DFT results

[rSCAN] orthorhombic aluminum niobium oxide (AlNbO₄) in Cmmm, (001)-plane biaxial strain: +2%: electron band mass = 0.86 m0
[DFT-PBEsol] trigonal indium gallium aluminum nitride (In₃GaAl₂N₆) in P3m1, (112̄0)-plane biaxial strain: +2.4% (remark: doubtful: the gap is so narrow that the bands may be inverted): electron band mass = 0.08 m0
[DFT-PBE] orthorhombic barium scandium niobium oxide (Ba₂ScNbO₆) in Pmm2: electron band mass = 1.11 m0
[DFT-r2SCAN] cubic potassium yttrium tin oxide (KYSn₂O₆) in Fm3̄m: electron band mass = 0.24 m0
[DFT-PBEsol] tetragonal lithium gallium oxide (LiGaO₂) in I4₁/amd: electron band mass = 0.34 m0
[rSCAN] rhombohedral ordered Ge₀.₅Si₀.₅N in R3m: electron band mass = 0.48 m0
[DFT-PBEsol] rhombohedral sodium ytterbium sulfide (NaYbS₂) in R3̄m, lattice parameters set to NaYbSe₂ values: electron band mass = 0.61 m0
[DFT (LDA)] Ge8SSe3Te4 in Pm: electron band mass = 0.22 m0
[DFT-r2SCAN] Zr3HfO8 in P4/mmm, at 6 GPa: electron band mass = 0.88 m0
[PBEsol+D3(BJ)] orthorhombic S₃Se₂Te₂Zn₇ in Imm2: electron band mass = 0.10 m0
[PBE+D3] KLaSn2O6 in P4/mmm, +1% uniaxial strain along [001]: electron band mass = 0.19 m0
[DFT-PBEsol] rhombohedral Al₃As₅B₂ in R3m: electron band mass = 0.23 m0
[PW91] cubic lead bismuth tantalum oxide (Pb₂BiTaO₆) in Fm3̄m: electron band mass = 0.33 m0
[vdW-DF] cubic calcium hafnium oxide (CaHfO₃) in Pm3̄m, lattice parameters set to CaTiO₃ values: electron band mass = 0.47 m0
[DFT-PBE] ordered MoSe₀.₅S₁.₅, sheet: electron band mass = 0.48 m0
[DFT (LDA)] monoclinic scandium aluminum nitride (Sc₂AlN₃) in C2/m: electron band mass = 0.28 m0
[DFT-PBEsol] monoclinic GeRb₂Se₃ in C2/m, (001)-plane biaxial strain: -1.5%: electron band mass = 0.91 m0
[PBE+rVV10L] monoclinic indium gallium phosphide (InGa₅P₆) in Cm: electron band mass = 0.09 m0
[DFT-r2SCAN] monoclinic HfO₈SiTi₂ in Pm: electron band mass = 1.23 m0
[TPSS] rock-salt BrLi in Fm3̄m: electron band mass = 0.34 m0
[DFT-r2SCAN] monoclinic CdPb₄Se₃Te₂ in Cm: electron band mass = 0.20 m0
[DFT-PBEsol] Y2TaNbO8 in C2, -1.5% uniaxial strain along [001]: electron band mass = 2.23 m0
[DFT-PBE] platinum sulfide (PtS₂), sheet, strained +4% along both in-plane axes: electron band mass = 0.43 m0
[DFT-PBEsol] orthorhombic GeNa₂O₃ in Cmc2₁: electron band mass = 0.42 m0
[DFT-PBE] Si5GeP8 in Cc: electron band mass = 0.40 m0
[DFT-PBE] rhombohedral magnesium zinc tin oxide (MgZnSn₂O₆) in R3, lattice parameters set to MgZnGe₂O₆ values: electron band mass = 0.30 m0
[DFT-PBE] γ-O₃W, under uniaxial strain of -0.8% in the [001] direction (remark: doubtful: the cells may differ in a second way, such as a distortion that only some of them made, so their differences needn't come from the stated change): electron band mass = 0.45 m0 [measured: unstrained O3W (P21/c): electron mass 0.9 m_e (298 K, approximate value)]
[GLLB-SC] trigonal aluminum indium gallium oxide (AlInGa₂O₆) in P3̄m1, (0001)-plane biaxial strain: -1%: electron band mass = 0.33 m0
[rSCAN] trigonal ordered Sn₀.₂Si₀.₈C in P3m1, under uniaxial strain of +1.5% in the [112̄0] direction: electron band mass = 0.42 m0
[WC] monoclinic Al₂AsGaInP₂Sb in Pm, under +1.5% shear between [001] and [010] (remark: doubtful: the gap is so narrow that the bands may be inverted): electron band mass = 0.12 m0
[DFT-PBEsol] BaPbTi2O6 in Pmm2, +4.5% shear strain between [001] and [010]: electron band mass = 0.73 m0
[DFT-PBE] trigonal yttrium scandium gallium nitride (YScGaN₃) in P3m1: electron band mass = 0.37 m0